The etch step (*O)3SiF + HF(g) + H2O(g) → (*O)2SiF2 + *OH + H2O(g) (HF breaking the Si-O back bond, with H2O as the proton's relay) on F-terminated α-cristobalite SiO2(101) (4.9 F nm⁻²) (cell area 1.63 nm²) was studied in transition-state theory on HSE06-D3(BJ)//r2SCAN+rVV10 with a CCSD(T) cluster correction (remark: r2SCAN+rVV10 missed its lab check on barriers; a lower path may exist), where its common logarithm of the rate coefficient in s⁻¹ for crossing the barrier from the adsorbed state at 25 °C equals -7.1, its common logarithm of the rate coefficient in s⁻¹ for crossing the barrier from the adsorbed state at 250 °C equals 0.6 and its common logarithm of the rate coefficient in s⁻¹ for crossing the barrier from the adsorbed state at 600 °C equals 4.6.